Mo2(PO4)3 [P1] by r²SCAN+U → molybdenum 4d occupation number per atom 3.6, normalized first moment of the occupied Mo 4d projected density of states about the VBM -4.72 eV, phosphorus 3p occupation number per atom 1.0, normalized first moment of the occupied P 3p projected density of states about the VBM -6.57 eV, oxygen 2p occupation number per atom 5.0, normalized first moment of the occupied O 2p projected density of states about the VBM -4.37 eV
Ni$_{3}$VZn$_{2}$ [P4/mmm] by r2SCAN → unscreened Drude plasma energy 5.09 eV, lowest plasmon excitation energy 13.36 eV, Q$_{LSP}$ (−ε′/ε″) at 633 nm 0.23, fraction of incident sunlight absorbed by an opaque specimen 36 %, VLT (10 nm film) 22 %, width of the hyperbolic region 0.00 eV